DFT results

MnWFeB2 (Cmmm) was studied in DFT-r2SCAN (remark: doubtful: it includes the strain energy of another functional's geometry), where its energy of mixing from Mn2FeB2 and W2FeB2 in the P4/mbm structure equals 60.99 meV/atom.